First-principles data

formula; space group; system; theory; remark; maximum directional hole effective mass (G₀W₀) [m_0]
rhombohedral AlGeSe; No. 166; -; G₀W₀@r2SCAN; or more; 50
trigonal K4Hf5O12; No. 164; -; G₀W₀@r2SCAN; or more; 50
orthorhombic RbTiTaO5; No. 62; -; G₀W₀@r2SCAN; or more; 50
monoclinic AgZnInSe3; No. 8; start: r²SCAN, carriers: holes; G₀W₀@r2SCAN; or more; 50